{"formula": "gaseous MnCp(CO)2(NH3)", "case": "name: amminedicarbonyl(cyclopentadienyl)manganese", "xc": "r2SCAN-D4//ωB97X-D3(BJ)", "remark": "not checked against measurements; the double hybrid and the other functionals disagree", "adiabatic ionization energy [eV]": 6.46, "EA_ad (anion is a loosely bound fragment complex) [eV]": 0.71}
{"formula": "gaseous Ru(iPr-amd)(CO)2", "case": "name: dicarbonyl(N,N'-diisopropylacetamidinato)ruthenium", "xc": "ωB97M-V//ωB97X-D3(BJ)", "remark": "not checked against measurements; a ground state's spin is unsure", "adiabatic ionization energy [eV]": 6.90}
{"formula": "gaseous PtH(cod)", "case": "name: (1,5-cyclooctadiene)hydridoplatinum", "xc": "ωB97M-V//ωB97X-D3(BJ)", "remark": "not checked against measurements", "adiabatic ionization energy [eV]": 6.09}
{"formula": "gaseous Mn(CO)(PF3)", "case": "name: carbonyl(trifluorophosphine)manganese", "xc": "ωB97M-V//ωB97X-D3(BJ)", "remark": "not checked against measurements", "adiabatic ionization energy [eV]": 6.08}
{"formula": "gaseous Co(NO)(thf)", "case": "name: nitrosyl(tetrahydrofuran)cobalt", "xc": "ωB97M-V//ωB97X-D3(BJ)", "remark": "not checked against measurements; spin-contaminated; a ground state's spin is unsure", "adiabatic ionization energy [eV]": 5.81}
{"formula": "gaseous ScCpH", "case": "name: (cyclopentadienyl)hydridoscandium", "xc": "ωB97M-V//ωB97X-D3(BJ)", "remark": "not checked against measurements", "adiabatic ionization energy [eV]": 5.91}
{"formula": "gaseous Ir(vtms)", "case": "name: (vinyltrimethylsilane)iridium", "xc": "ωB97M-V//ωB97X-D3(BJ)", "remark": "not checked against measurements", "first adiabatic ionization energy (cation relaxes to a rearranged structure) [eV]": 6.02}
{"formula": "gaseous Te(NHtBu)", "case": "name: (tert-butylamido)tellurium", "xc": "ωB97M-V//ωB97X-D3(BJ)", "remark": "not checked against measurements; a ground state's spin is unsure; spin-contaminated", "adiabatic ionization energy [eV]": 7.52}